Calculated properties

LuAlCl6 [C2] was studied in HSE06+D3, where its mean distance from Cl to its 2 nearest neighbours equals 2.464 Å.